DFT results

[N12] Ga2Al5P5As2 in Cm (remark: doubtful: it includes the strain energy of another functional's geometry): formation energy from the elements = -0.4 eV/atom
[r2SCAN meta-GGA] Au5Cu4 in I4/mmm: formation energy from the elements = 0.0 eV/atom
[HSE06 hybrid DFT] Mg6STe5 in C2/m: formation energy from the elements = -1.0 eV/atom
[MACE-MPA-0 (machine-learned potential)] TiV3S8 in Immm: formation energy from the elements = -0.8 eV/atom